{"compound": "Mg3Cd4ZnO8", "space_group": "Pmm2", "system": "neutral O vacancy (next to 1 Cd and 5 Mg), 32-atom cell, from the pure elements", "method": "MACE-MPA-0+D3(BJ) (machine-learned potential)", "defect formation energy [eV]": 5.36}
{"compound": "Zr4CoNi3", "space_group": "No. 25", "method": "HSE06", "density of states within about 0.4 eV of the Fermi level [states/eV per atom]": 0.567}
{"compound": "MgCd3Zn2S6", "space_group": "P31m", "method": "PBEsol", "mean electron mass [m_e]": 0.16}
{"compound": "La2Y2LuP5", "space_group": "No. 12", "method": "MACE-MPA-0 (machine-learned potential)", "elastic Debye temperature [K]": 358.8}
{"compound": "PdPtNiTe6", "space_group": "No. 149", "method": "HSE06", "calculated band gap [eV]": 0.00}
{"compound": "Pd12AuIn3", "space_group": "P4/mmm", "system": "neutral In vacancy (site 1 of 2), 32-atom cell", "method": "r2SCAN+SOC", "density of states within about 0.4 eV of the Fermi level [states/eV per atom]": 0.854}
{"compound": "Bi2Se3", "space_group": "No. 167", "experimental value": "Bi2Se3 (R-3m): formation enthalpy = -33.5 kcal/mol (298 K, high-temperature calorimetry)", "method": "PET-MAD-S 1.6 (machine-learned potential)", "energy of formation [eV/atom]": -0.39}
{"compound": "Y3ScO6", "space_group": "R-3", "method": "ωB97X", "calculated widest gap near the Fermi level [eV]": 11.10, "calculated gap between filled and empty levels [eV]": 11.10}
{"compound": "PbZrO3(001) slab", "space_group": "No. 14", "system": "film thickness 11.3 Å", "method": "r²SCAN", "electron affinity [eV]": 2.34}
{"compound": "PbTe", "space_group": "P63/mmc", "system": "(11-20) surface, 9.0 Å film", "experimental value": "bulk PbTe (rocksalt, Fm-3m): smallest direct gap = 0.32 eV (300 K)", "method": "HISS", "calculated smallest direct gap [eV]": 1.642}
{"compound": "ZnTe", "space_group": "No. 166", "system": "two-dimensional structure, 1L nanosheet", "method": "rVV10", "cleavage energy [J/m2]": 0.34}
{"compound": "TiTa2Ge6", "system": "(001) slab, ~14 Å thick ({0001} of the parent hexagonal lattice)", "method": "PBEsol", "work function [eV]": 4.33}
{"compound": "TiCu3S4", "space_group": "I-42m", "system": "neutral Cu vacancy (site 1 of 2), 32-atom cell, from the pure elements", "method": "PBEsol", "defect formation energy [eV]": 1.43}
{"compound": "Sc8C2TeSeS2", "space_group": "No. 12", "method": "MACE-MPA-0 (machine-learned potential)", "shear modulus (Hill average) [GPa]": 39.05, "Young's modulus (Hill average) [GPa]": 97.04, "highest zone-centre vibration of the computed cell [cm⁻¹]": 487.8, "energy of mixing from Sc4CSeS and Sc4CTeS in the Imma structure [meV/atom]": -0.140, "Poisson's ratio (Hill average)": 0.243, "longitudinal speed of sound in a polycrystal [km/s]": 5.572}
{"compound": "Hf3Ti2In3", "space_group": "No. 193", "method": "PBEsol", "density of states within about 0.4 eV of the Fermi level [states/eV per atom]": 1.046}
{"compound": "Sr2Ir3Rh", "space_group": "No. 166", "method": "PBEsol+DMFT", "largest lasting moment of a d shell in the paramagnet [μB]": 0.097, "largest instantaneous moment of a d shell [μB]": 1.157, "mass enhancement of the quasiparticles": 1.043}